Computed values

We ran DFT (r2SCAN) on an O atom (bonded to 1 In and 2 Ga; 2.85 Å from the defect) at an O vacancy (charge 0; the missing O was bonded to 1 In and 2 Ga; nearest metals Ga at 1.5 Å, In at 1.8 Å, Ga at 2.3 Å, Ga at 3.2 Å and Ga at 3.4 Å) in amorphous ternary oxide containing indium and gallium in a mole ratio of 1 to 5 (remark: such values missed their lab check; a learned potential made the glass) and found that its ¹⁷O quadrupole coupling constant (C_Q) is 6.01 MHz and its EFG asymmetry parameter η is 0.25.
When a Xe atom (no bond to the surface) of reacted XeF2 (split into Xe (with no bond to the surface) and 2 × F (on Ti)) on clean (101) face of TiO₂ in the anatase structure (adsorbate coverage of 0.86 per nm²) is calculated with PBEsol ΔSCF on r2SCAN+rVV10 geometries (remark: its lab check passed, but had no case like this; other products may be lower), the Xe 3d5/2 binding energy (referenced to the vacuum level of the adsorbate-free surface, calibrated to one measured line) is 674.81 eV.
When C on O's site with added H near the interface of amorphous SiO₂ on amorphous InGaZnO₄ (model 2) (3.7 angstroms inside the InGaZnO₄ (amorphous) from interface 1) is calculated with HISS (remark: one site in one model; includes a wider rearrangement of the stack; an unsure charge correction; the passivant doesn't stay bonded at the defect; its depth differs with its charge; not checked against measurements), the hydrogen binding energy (positive when bound, relative to the free atom) for E_F at the top of the valence band of amorphous InGaZnO₄ is 5.20 eV and the energy released on binding a free H atom, with the Fermi level at mid-gap of amorphous InGaZnO₄ is 3.43 eV.
We ran PBEsol ΔSCF on r2SCAN+rVV10 geometries on a surface O atom (bonded to 2 Hf, and to S of the adsorbate; 0.2 Å above the adsorbate-free surface's top heavy atom) beside reacted SOCl2 (split into ClOS (on Hf and O) and Cl (on Hf)) on HfO₂(1̄11) (monoclinic, clean surface) (adsorbate coverage of 0.76 per nm²) (remark: its lab check passed, but had no case like this; other products may be lower) and found that its O 1s binding energy (referenced to the vacuum level of the adsorbate-free surface, calibrated to one measured line) is 537.98 eV and its ΔE_B(O 1s) relative to the substrate line is 2.33 eV.